When a neutral Be atom interacting with a neutral Mo atom in vacuum (most stable electronic state found) is calculated with scalar-relativistic r²SCAN, the relative energy E_rel of the second-lowest vs. the lowest electronic configuration found at 0.4 Å is 0.85 eV, the relative energy E_rel of the second-lowest vs. the lowest electronic configuration found at 0.45 Å is 0.94 eV, the relative energy E_rel of the second-lowest vs. the lowest electronic configuration found at 0.5 Å is 0.90 eV, the relative energy E_rel of the second-lowest vs. the lowest electronic configuration found at 0.6 Å is 0.86 eV, the relative energy E_rel of the second-lowest vs. the lowest electronic configuration found at 0.7 Å is 0.83 eV and the relative energy E_rel of the second-lowest vs. the lowest electronic configuration found at 0.8 Å is 0.83 eV.

We ran scalar-relativistic r²SCAN on a neutral Mn atom interacting with a neutral Br atom in vacuum (most stable electronic state found) and found that its relative energy E_rel of the second-lowest vs. the lowest electronic configuration found at 0.7 Å is 0.50 eV, its relative energy E_rel of the second-lowest vs. the lowest electronic configuration found at 0.8 Å is 0.22 eV, its relative energy E_rel of the second-lowest vs. the lowest electronic configuration found at 0.9 Å is 0.09 eV, its relative energy E_rel of the second-lowest vs. the lowest electronic configuration found at 1 Å is 0.93 eV, its relative energy E_rel of the second-lowest vs. the lowest electronic configuration found at 1.1 Å is 0.79 eV and its relative energy E_rel of the second-lowest vs. the lowest electronic configuration found at 1.2 Å is 0.19 eV.

We ran scalar-relativistic r²SCAN on a neutral Se atom interacting with a neutral Tl atom in vacuum (most stable electronic state found) and found that its relative energy E_rel of the second-lowest vs. the lowest electronic configuration found at 0.35 Å is 0.36 eV, its relative energy E_rel of the second-lowest vs. the lowest electronic configuration found at 0.4 Å is 0.77 eV, its relative energy E_rel of the second-lowest vs. the lowest electronic configuration found at 0.45 Å is 0.17 eV, its relative energy E_rel of the second-lowest vs. the lowest electronic configuration found at 0.5 Å is 0.55 eV, its relative energy E_rel of the second-lowest vs. the lowest electronic configuration found at 0.6 Å is 0.49 eV and its relative energy E_rel of the second-lowest vs. the lowest electronic configuration found at 2.2 Å is 0.89 eV.

When a neutral N atom interacting with a neutral Cd atom in vacuum (most stable electronic state found) is calculated with scalar-relativistic r²SCAN, the relative energy E_rel of the second-lowest vs. the lowest electronic configuration found at 1.1 Å is 0.70 eV, the relative energy E_rel of the second-lowest vs. the lowest electronic configuration found at 1.2 Å is 0.78 eV, the relative energy E_rel of the second-lowest vs. the lowest electronic configuration found at 1.3 Å is 0.99 eV, the relative energy E_rel of the second-lowest vs. the lowest electronic configuration found at 1.6 Å is 0.59 eV, the relative energy E_rel of the second-lowest vs. the lowest electronic configuration found at 1.8 Å is 0.15 eV and the relative energy E_rel of the second-lowest vs. the lowest electronic configuration found at 2 Å is 0.70 eV.

When an isolated pair of neutral Cu and Ir atoms (lowest electronic state found) is calculated with scalar-relativistic r²SCAN, the relative energy E_rel of the second-lowest vs. the lowest electronic configuration found at 0.6 Å is 0.79 eV, the relative energy E_rel of the second-lowest vs. the lowest electronic configuration found at 0.7 Å is 0.48 eV, the relative energy E_rel of the second-lowest vs. the lowest electronic configuration found at 0.8 Å is 0.38 eV, the relative energy E_rel of the second-lowest vs. the lowest electronic configuration found at 0.9 Å is 0.34 eV, the relative energy E_rel of the second-lowest vs. the lowest electronic configuration found at 1 Å is 0.37 eV and the relative energy E_rel of the second-lowest vs. the lowest electronic configuration found at 1.1 Å is 0.45 eV.

We ran scalar-relativistic r²SCAN on a neutral As atom interacting with a neutral Te atom in vacuum (most stable electronic state found) (remark: the basis may hold a barely bound electron too tightly) and found that its relative energy E_rel of the second-lowest vs. the lowest electronic configuration found at 0.4 Å is 0.97 eV.

We ran scalar-relativistic r²SCAN on a neutral Al atom interacting with a neutral Mn atom in vacuum (most stable electronic state found) and found that its relative energy E_rel of the second-lowest vs. the lowest electronic configuration found at 1.2 Å is 0.33 eV, its relative energy E_rel of the second-lowest vs. the lowest electronic configuration found at 1.3 Å is 0.83 eV, its relative energy E_rel of the second-lowest vs. the lowest electronic configuration found at 2 Å is 0.63 eV and its relative energy E_rel of the second-lowest vs. the lowest electronic configuration found at 2.2 Å is 0.11 eV.

When a neutral As atom interacting with a neutral Sb atom in vacuum (most stable electronic state found) is calculated with scalar-relativistic r²SCAN, the relative energy E_rel of the second-lowest vs. the lowest electronic configuration found at 0.3 Å is 0.29 eV, the relative energy E_rel of the second-lowest vs. the lowest electronic configuration found at 0.4 Å is 0.22 eV, the relative energy E_rel of the second-lowest vs. the lowest electronic configuration found at 0.45 Å is 0.67 eV, the relative energy E_rel of the second-lowest vs. the lowest electronic configuration found at 0.5 Å is 0.72 eV, the relative energy E_rel of the second-lowest vs. the lowest electronic configuration found at 0.6 Å is 0.09 eV and the relative energy E_rel of the second-lowest vs. the lowest electronic configuration found at 0.7 Å is 0.16 eV.

We ran scalar-relativistic r²SCAN on a neutral Ar atom interacting with a neutral Ag atom in vacuum (most stable electronic state found) and found that its relative energy E_rel of the second-lowest vs. the lowest electronic configuration found at 0.25 Å is 0.16 eV, its relative energy E_rel of the second-lowest vs. the lowest electronic configuration found at 0.3 Å is 0.85 eV, its relative energy E_rel of the second-lowest vs. the lowest electronic configuration found at 0.4 Å is 0.64 eV, its relative energy E_rel of the second-lowest vs. the lowest electronic configuration found at 0.5 Å is 0.54 eV and its relative energy E_rel of the second-lowest vs. the lowest electronic configuration found at 0.6 Å is 0.29 eV.

We ran scalar-relativistic r²SCAN on a neutral Na atom interacting with a neutral Cr atom in vacuum (most stable electronic state found) and found that its relative energy E_rel of the second-lowest vs. the lowest electronic configuration found at 0.7 Å is 0.25 eV, its relative energy E_rel of the second-lowest vs. the lowest electronic configuration found at 0.8 Å is 0.27 eV, its relative energy E_rel of the second-lowest vs. the lowest electronic configuration found at 0.9 Å is 0.65 eV, its relative energy E_rel of the second-lowest vs. the lowest electronic configuration found at 1 Å is 0.95 eV, its relative energy E_rel of the second-lowest vs. the lowest electronic configuration found at 1.1 Å is 0.51 eV and its relative energy E_rel of the second-lowest vs. the lowest electronic configuration found at 1.2 Å is 0.20 eV.

We ran scalar-relativistic r²SCAN on a neutral C atom interacting with a neutral Cr atom in vacuum (most stable electronic state found) and found that its relative energy E_rel of the second-lowest vs. the lowest electronic configuration found at 0.45 Å is 0.48 eV, its relative energy E_rel of the second-lowest vs. the lowest electronic configuration found at 0.5 Å is 0.20 eV, its relative energy E_rel of the second-lowest vs. the lowest electronic configuration found at 0.6 Å is 0.93 eV, its relative energy E_rel of the second-lowest vs. the lowest electronic configuration found at 0.7 Å is 0.10 eV, its relative energy E_rel of the second-lowest vs. the lowest electronic configuration found at 0.8 Å is 0.23 eV and its relative energy E_rel of the second-lowest vs. the lowest electronic configuration found at 0.9 Å is 0.54 eV.

We ran scalar-relativistic r²SCAN on a neutral P atom interacting with a neutral Xe atom in vacuum (most stable electronic state found) and found that its relative energy E_rel of the second-lowest vs. the lowest electronic configuration found at 0.25 Å is 0.03 eV, its relative energy E_rel of the second-lowest vs. the lowest electronic configuration found at 0.3 Å is 0.92 eV, its relative energy E_rel of the second-lowest vs. the lowest electronic configuration found at 0.35 Å is 0.15 eV, its relative energy E_rel of the second-lowest vs. the lowest electronic configuration found at 0.4 Å is 0.54 eV, its relative energy E_rel of the second-lowest vs. the lowest electronic configuration found at 0.45 Å is 0.68 eV and its relative energy E_rel of the second-lowest vs. the lowest electronic configuration found at 0.5 Å is 0.38 eV.

We ran scalar-relativistic r²SCAN on a neutral F atom interacting with a neutral As atom in vacuum (most stable electronic state found) and found that its relative energy E_rel of the second-lowest vs. the lowest electronic configuration found at 0.15 Å is 0.50 eV, its relative energy E_rel of the second-lowest vs. the lowest electronic configuration found at 0.2 Å is 0.89 eV, its relative energy E_rel of the second-lowest vs. the lowest electronic configuration found at 0.25 Å is 0.95 eV, its relative energy E_rel of the second-lowest vs. the lowest electronic configuration found at 0.45 Å is 0.41 eV, its relative energy E_rel of the second-lowest vs. the lowest electronic configuration found at 0.5 Å is 0.30 eV and its relative energy E_rel of the second-lowest vs. the lowest electronic configuration found at 0.6 Å is 0.92 eV.

We ran scalar-relativistic r²SCAN on an isolated pair of neutral Co and La atoms (lowest electronic state found) and found that its relative energy E_rel of the second-lowest vs. the lowest electronic configuration found at 1.1 Å is 0.98 eV, its relative energy E_rel of the second-lowest vs. the lowest electronic configuration found at 1.2 Å is 0.75 eV, its relative energy E_rel of the second-lowest vs. the lowest electronic configuration found at 1.3 Å is 0.62 eV, its relative energy E_rel of the second-lowest vs. the lowest electronic configuration found at 1.4 Å is 0.59 eV, its relative energy E_rel of the second-lowest vs. the lowest electronic configuration found at 1.5 Å is 0.60 eV and its relative energy E_rel of the second-lowest vs. the lowest electronic configuration found at 1.6 Å is 0.61 eV.

When a neutral As atom interacting with a neutral Pb atom in vacuum (most stable electronic state found) is calculated with scalar-relativistic r²SCAN, the relative energy E_rel of the second-lowest vs. the lowest electronic configuration found at 0.35 Å is 0.32 eV, the relative energy E_rel of the second-lowest vs. the lowest electronic configuration found at 0.4 Å is 0.14 eV, the relative energy E_rel of the second-lowest vs. the lowest electronic configuration found at 0.45 Å is 0.63 eV, the relative energy E_rel of the second-lowest vs. the lowest electronic configuration found at 0.5 Å is 0.13 eV, the relative energy E_rel of the second-lowest vs. the lowest electronic configuration found at 0.7 Å is 0.91 eV and the relative energy E_rel of the second-lowest vs. the lowest electronic configuration found at 2 Å is 0.88 eV.

We ran scalar-relativistic r²SCAN on a neutral Kr atom interacting with a neutral Zr atom in vacuum (most stable electronic state found) and found that its relative energy E_rel of the second-lowest vs. the lowest electronic configuration found at 2.8 Å is 0.21 eV and its relative energy E_rel of the second-lowest vs. the lowest electronic configuration found at 3 Å is 0.17 eV.

When a neutral Tc atom interacting with a neutral La atom in vacuum (most stable electronic state found) is calculated with scalar-relativistic r²SCAN, the relative energy E_rel of the second-lowest vs. the lowest electronic configuration found at 0.6 Å is 0.44 eV, the relative energy E_rel of the second-lowest vs. the lowest electronic configuration found at 0.7 Å is 0.74 eV, the relative energy E_rel of the second-lowest vs. the lowest electronic configuration found at 0.8 Å is 0.21 eV, the relative energy E_rel of the second-lowest vs. the lowest electronic configuration found at 0.9 Å is 0.02 eV, the relative energy E_rel of the second-lowest vs. the lowest electronic configuration found at 1.8 Å is 0.36 eV and the relative energy E_rel of the second-lowest vs. the lowest electronic configuration found at 2 Å is 0.35 eV.

We ran scalar-relativistic r²SCAN on an isolated pair of neutral Zn and Mo atoms (lowest electronic state found) and found that its relative energy E_rel of the second-lowest vs. the lowest electronic configuration found at 0.3 Å is 0.43 eV, its relative energy E_rel of the second-lowest vs. the lowest electronic configuration found at 0.35 Å is 0.27 eV, its relative energy E_rel of the second-lowest vs. the lowest electronic configuration found at 0.4 Å is 0.58 eV, its relative energy E_rel of the second-lowest vs. the lowest electronic configuration found at 0.5 Å is 0.69 eV, its relative energy E_rel of the second-lowest vs. the lowest electronic configuration found at 0.6 Å is 0.89 eV and its relative energy E_rel of the second-lowest vs. the lowest electronic configuration found at 0.7 Å is 0.37 eV.

When an isolated pair of neutral K and Rb atoms (lowest electronic state found) is calculated with scalar-relativistic r²SCAN, the relative energy E_rel of the second-lowest vs. the lowest electronic configuration found at 3.5 Å is 0.62 eV.

We ran scalar-relativistic r²SCAN on a neutral Xe atom interacting with a neutral W atom in vacuum (most stable electronic state found) and found that its relative energy E_rel of the second-lowest vs. the lowest electronic configuration found at 3.25 Å is 0.78 eV.

We ran scalar-relativistic r²SCAN on an isolated pair of neutral Cl and Se atoms (lowest electronic state found) and found that its relative energy E_rel of the second-lowest vs. the lowest electronic configuration found at 0.2 Å is 0.11 eV, its relative energy E_rel of the second-lowest vs. the lowest electronic configuration found at 0.3 Å is 0.21 eV, its relative energy E_rel of the second-lowest vs. the lowest electronic configuration found at 0.35 Å is 0.13 eV, its relative energy E_rel of the second-lowest vs. the lowest electronic configuration found at 0.45 Å is 0.45 eV, its relative energy E_rel of the second-lowest vs. the lowest electronic configuration found at 0.5 Å is 0.86 eV and its relative energy E_rel of the second-lowest vs. the lowest electronic configuration found at 0.6 Å is 0.78 eV.

When a neutral Br atom interacting with a neutral Sr atom in vacuum (most stable electronic state found) is calculated with scalar-relativistic r²SCAN, the relative energy E_rel of the second-lowest vs. the lowest electronic configuration found at 1.3 Å is 0.15 eV and the relative energy E_rel of the second-lowest vs. the lowest electronic configuration found at 1.4 Å is 0.13 eV.

We ran scalar-relativistic r²SCAN on a neutral He atom interacting with a neutral Mg atom in vacuum (most stable electronic state found) and found that its relative energy E_rel of the second-lowest vs. the lowest electronic configuration found at 0.05 Å is 0.56 eV, its relative energy E_rel of the second-lowest vs. the lowest electronic configuration found at 0.07 Å is 0.73 eV, its relative energy E_rel of the second-lowest vs. the lowest electronic configuration found at 0.1 Å is 0.42 eV, its relative energy E_rel of the second-lowest vs. the lowest electronic configuration found at 0.125 Å is 0.34 eV, its relative energy E_rel of the second-lowest vs. the lowest electronic configuration found at 0.15 Å is 0.35 eV and its relative energy E_rel of the second-lowest vs. the lowest electronic configuration found at 0.2 Å is 0.47 eV.

When an isolated pair of neutral Na and Y atoms (lowest electronic state found) is calculated with scalar-relativistic r²SCAN, the relative energy E_rel of the second-lowest vs. the lowest electronic configuration found at 0.6 Å is 0.31 eV, the relative energy E_rel of the second-lowest vs. the lowest electronic configuration found at 0.7 Å is 0.33 eV, the relative energy E_rel of the second-lowest vs. the lowest electronic configuration found at 0.8 Å is 0.38 eV, the relative energy E_rel of the second-lowest vs. the lowest electronic configuration found at 0.9 Å is 0.64 eV, the relative energy E_rel of the second-lowest vs. the lowest electronic configuration found at 1 Å is 0.68 eV and the relative energy E_rel of the second-lowest vs. the lowest electronic configuration found at 1.1 Å is 0.68 eV.